Computed values

Compound	Symmetry	System	Method	Remark	Result
reduced-density amorphous InGaZnO4 (ρ = 5.24 g cm⁻³)	-	O atom (neighbours In at 2.06 Å (which has 5 O), In at 2.06 Å (6 O), In at 2.14 Å (5 O), In at 2.64 Å (6 O)), quenched, defect-free, sample ID 3	LAK ΔSCF on r2SCAN geometries	not checked against measurements; a learned potential made the glass	core-level O 1s binding-energy shift (relative to its element's mean in the defect-free film) -0.38 eV
alpha-quartz SiO2	P3221	C on Si's site next to Mg on Si's site, charge -2, atom: O with 1 C at 1.28 Å and 1 Mg at 1.93 Å, 1.3 Å from the defect	HSE06 ΔSCF on r2SCAN geometries	such values missed their lab check	core-level O 1s binding-energy shift (relative to the perfect crystal) -3.18 eV
a-In–Ga–Zn–O with cation ratio In:Ga:Zn = 1:1:4	-	O atom (neighbours Ga at 1.90 Å (which has 4 O), Zn at 1.94 Å (4 O), Zn at 1.98 Å (3 O), Zn at 2.05 Å (3 O); 3.17 Å from the defect) at an O vacancy (charge 0; the missing O was bonded to 4 Zn; nearest metals Zn at 1.5 Å, Zn at 1.8 Å, Zn at 1.9 Å, Zn at 3.2 Å and Zn at 3.3 Å)	LAK ΔSCF on r2SCAN geometries	not checked against measurements; a learned potential made the glass	core-level O 1s binding-energy shift (relative to its element's mean in the defect-free film) 0.43 eV
rutile germanium(IV) oxide	-	substitutional Hf on the Ge site, charge 0, atom: O with 2 Ge at 1.86 to 1.87 Å and 1 Hf at 2.03 Å, 2.0 Å from the defect	PBEsol ΔSCF on r2SCAN geometries	such values missed their lab check	core-level O 1s binding-energy shift (relative to the perfect crystal) -0.28 eV